(100)-oriented VNb<sub>2</sub>HfC<sub>4</sub> surface (space group I4/mmm, tetragonal), d<sub>slab</sub> = 8.9 Å by MACE-MPA-0 (machine-learned potential) => surface formation energy 1.64 J m⁻²
(100)-oriented InPd<sub>2</sub>Ti<sub>2</sub> surface (space group P4/mbm, tetragonal), d<sub>slab</sub> = 7.4 Å by r²SCAN+SOC => surface formation energy 1.83 J m⁻²
CsHO (space group Pnma), (100) surface, 11.0 Å film by DFT (r2SCAN) => surface formation energy 0.25 J m⁻²
(11-20)-oriented SnNi<sub>2</sub>Sb surface (space group P-6m2, hexagonal), d<sub>slab</sub> = 7.8 Å by hybrid DFT (HSE06) (remark: doubtful: it includes the strain energy of another functional's geometry) => surface formation energy 1.33 J m⁻²
Co3PtNi2 (space group C2/m), (100) surface, 11.4 Å film by DFT (r2SCAN) => surface formation energy 2.16 J m⁻²
(010)-oriented Cu<sub>3</sub>Co surface (space group C2/m, monoclinic), d<sub>slab</sub> = 4.9 Å by WC (remark: doubtful: it includes the strain energy of another functional's geometry) => surface formation energy 2.53 J m⁻²
(100)-oriented AlCo<sub>2</sub>Zr<sub>2</sub> surface (space group Immm, orthorhombic), d<sub>slab</sub> = 8.0 Å by HSE12s (remark: doubtful: it includes the strain energy of another functional's geometry) => surface formation energy 1.97 J m⁻²
Nb2WSi2 (space group P4/mbm), (100) surface, 6.6 Å film by DFT-PBEsol => surface formation energy 2.64 J m⁻²
NbAuSe2 (space group P63/mmc), (10-10) surface, 8.9 Å film by hybrid DFT (HSE06) (remark: doubtful: it includes the strain energy of another functional's geometry) => surface formation energy 0.84 J m⁻²
Ba2Al (space group P-62m), (10-10) surface, 22.7 Å film by DFT-PBEsol => surface formation energy 0.40 J m⁻²
(001)-oriented Nb<sub>2</sub>TaO<sub>6</sub> surface (space group P4<sub>2</sub>/mnm, tetragonal), d<sub>slab</sub> = 8.7 Å by SevenNet-0 (machine-learned potential) => surface formation energy 0.98 J m⁻²
(010)-oriented SnIn<sub>2</sub>TeO<sub>8</sub> surface (space group Cmmm, orthorhombic), d<sub>slab</sub> = 10.5 Å by DFT-PBEsol => surface formation energy 0.56 J m⁻²
(11-20)-oriented InZr<sub>4</sub>GeN<sub>2</sub> surface (space group P-6m2, hexagonal), d<sub>slab</sub> = 4.9 Å by r²SCAN+SOC (remark: doubtful: it includes the strain energy of another functional's geometry) => surface formation energy 1.68 J m⁻²
(010)-oriented PdPtLa<sub>2</sub>Mg<sub>4</sub> surface (space group Amm2, orthorhombic), d<sub>slab</sub> = 6.4 Å by SevenNet-0 (machine-learned potential) => surface formation energy 0.75 J m⁻²
(100)-oriented CdBeSe<sub>2</sub> surface (space group Pna2<sub>1</sub>, orthorhombic), d<sub>slab</sub> = 13.5 Å by DFT-PBEsol => surface formation energy 0.39 J m⁻²
(110)-oriented CoRuY<sub>2</sub> surface (space group Fm-3m, cubic), d<sub>slab</sub> = 14.1 Å by SevenNet-l3i5 (machine-learned potential) => surface formation energy 0.95 J m⁻²
BaCa2Mg (space group P4mm), (110) surface, 8.7 Å film by DFT-PBEsol => surface formation energy 0.49 J m⁻²
Pt2NiCu9 (space group P-3m1), (0001) surface, 6.3 Å film by DFT (r2SCAN) => surface formation energy 1.55 J m⁻²
(10-10)-oriented Ir<sub>2</sub>Cr surface (space group P-62m, hexagonal), d<sub>slab</sub> = 6.2 Å by DFT-PBEsol => surface formation energy 2.99 J m⁻²
(111)-oriented Ni<sub>2</sub>As surface (space group Fm-3m, cubic), d<sub>slab</sub> = 12.5 Å by HSEsol (remark: doubtful: it includes the strain energy of another functional's geometry) => surface formation energy 0.92 J m⁻²
(001)-oriented Pd<sub>2</sub>Ca<sub>5</sub> surface (space group C2/c, monoclinic), d<sub>slab</sub> = 11.3 Å by DFT (LDA) (remark: doubtful: it includes the strain energy of another functional's geometry) => surface formation energy 0.81 J m⁻²
(110)-oriented AlCu<sub>2</sub>Pt surface (space group F-43m, cubic), d<sub>slab</sub> = 8.4 Å by EAM (force field) => surface formation energy 1.60 J m⁻²
W2RuIr4Cu (space group P3m1), (11-20) surface, 5.5 Å film by DFT-PBEsol => surface formation energy 3.34 J m⁻²
(010)-oriented Cu<sub>5</sub>Ni surface (space group Amm2, orthorhombic), d<sub>slab</sub> = 7.5 Å by vdW-DF2 (remark: doubtful: it includes the strain energy of another functional's geometry) => surface formation energy 1.11 J m⁻²
(11-20)-oriented ordered Sn<sub>0.2</sub>Ge<sub>0.8</sub>Se<sub>0.4</sub>Te<sub>0.6</sub> surface (space group R3m, rhombohedral), d<sub>slab</sub> = 6.2 Å by HSE12 (remark: doubtful: it includes the strain energy of another functional's geometry) => surface formation energy 0.30 J m⁻²
rhombohedral KO3I (space group R3m), (11-20) surface, 6.2 Å film by PBEsol+D3(BJ) (remark: doubtful: it includes the strain energy of another functional's geometry) => surface formation energy 0.40 J m⁻²
(110)-oriented CuSc<sub>2</sub>S surface (space group Cmcm, orthorhombic), d<sub>slab</sub> = 10.5 Å by hybrid DFT (HSE06) (remark: doubtful: it includes the strain energy of another functional's geometry) => surface formation energy 1.42 J m⁻²
(001)-oriented VNbB surface (space group I4/mmm, tetragonal), d<sub>slab</sub> = 13.0 Å by hybrid DFT (HSE06) (remark: doubtful: it includes the strain energy of another functional's geometry) => surface formation energy 3.29 J m⁻²
DyFe4Si2(100) surface (space group P4_2/mnm), 10.4 Å film by SevenNet-0 (machine-learned potential) => surface formation energy 1.69 J m⁻²
(110)-oriented AlMnCrTi surface (space group F-43m, cubic), d<sub>slab</sub> = 8.4 Å by rMS-RPBEl (remark: doubtful: it includes the strain energy of another functional's geometry) => surface formation energy 2.06 J m⁻²
(10-10)-oriented AuIr<sub>2</sub>La<sub>3</sub>Mg<sub>3</sub> surface (space group P-62m, hexagonal), d<sub>slab</sub> = 6.5 Å by hybrid DFT (HSE06) (remark: doubtful: it includes the strain energy of another functional's geometry) => surface formation energy 0.97 J m⁻²
RbH2OF (space group Pnma), (010) surface, 8.3 Å film by BLYP (remark: doubtful: it includes the strain energy of another functional's geometry) => surface formation energy 0.18 J m⁻²